Computed values

crystal; symmetry; system; theory; result
monoclinic W2SSe2Te; Cm; +2.4% shear strain between [001] and [010]; rev-vdW-DF2; "E_strained − E_unstrained 2.791 meV/atom; shear component of the stress tensor 1.748 GPa"
monoclinic indium gallium aluminum nitride In2Ga3Al3N8; Pm; -1% biaxial strain in the (001) plane; DFT-r2SCAN; "longest center-to-vertex distance in the Al coordination polyhedron 1.929 Å; relative change in the (001) interplanar spacing 0.529 %"
TaW2MoSe8; P3m1; -3.6% biaxial strain in the (0001) plane; PBE+D3(BJ); "a-axis length 3.198 Å; c-axis length 25.79 Å; density 9.281 g/cc; average nearest-neighbour interatomic distance 2.529 Å; smallest first-neighbour distance of selenium 2.513 Å; longest center-to-vertex distance in the Se coordination polyhedron 2.558 Å"
W3MoSe8; Pmm2; -; rev-vdW-DF2; longest center-to-vertex distance in the Mo coordination polyhedron 2.545 Å